First-principles data

According to r²SCAN+D4, isokite (MgCaPO4F) has a frequency of the lowest Γ-point optical mode (negative values denote imaginary frequencies) of 41.23 cm^-1, a ⟨ε_∞⟩ of 2.630 and a n_avg (long-wavelength limit, mean over directions) of 1.622. In experiments on it, the refractive index is 1.594 (isokite, at 589 nm, monoclinic).